At the DFT (PBEsol) level, V5Ga in Cmmm shows a density of states within about 0.2 eV of the Fermi energy of 1.019 states/eV per atom, an isotropic shear modulus μ (Hill approximation) of 61.35 GPa, a VRH-averaged elastic modulus E of 165.8 GPa, a Poisson's ratio (Voigt–Reuss–Hill average) of 0.351, a longitudinal wave speed c<sub>L</sub> in a polycrystal of 6.250 km s⁻¹ and a shear sound speed (polycrystalline) of 2.993 km s⁻¹.

According to DFT-LDA, In<sub>2</sub>ZnGeN<sub>4</sub> in Pm (remark: doubtful: it includes the strain energy of another functional's geometry) has an E<sub>form</sub> of -0.36 eV atom⁻¹.

According to vdW-DF-C09, Rh<sub>2</sub>CdAu<sub>3</sub>Zn<sub>6</sub> in I4mm has a calculated bandgap energy of 0.00 eV.

At the r2SCAN meta-GGA level, ordered Ga<sub>0.875</sub>Al<sub>0.125</sub>P in R3m (remark: without LO-TO splitting) shows a top zone-centre optical mode of 465 1/cm.

According to M06-SX, ordered In<sub>0.25</sub>Ga<sub>0.75</sub>P<sub>0.25</sub>Sb<sub>0.5</sub>As<sub>0.25</sub> in Pmm2 (-3% [001] uniaxial strain, lateral dimensions fixed) has a calculated smallest valence-to-conduction band gap at the same k-point of 0.720 eV.

According to r2SCAN meta-GGA, ScMnRh2 in P4/mmm has a unit cell dimension a of 4.386 Å, a lattice constant c of 3.155 Å, a theoretical density of 8.365 g/cm³, an average nearest-neighbor distance of 2.701 Å and an average distance d<sub>avg</sub> from Rh to the 8 nearest atoms of 2.701 Å.

At the DFT-LDA level, 3C-silicon carbide in F-43m shows a calculated bandgap energy of 1.31 eV. In experiments on it, the band gap is 2.42 eV (zincblende, 300 K, indirect).

According to HSE06 hybrid DFT, SrMgTiPt2 in I-4m2 has a bulk modulus B<sub>0</sub> of 92 GPa.